optB86b-vdW gives tetragonal Zr2Ti3MoC6 in P4/mmm a computed band gap of 0.00 eV.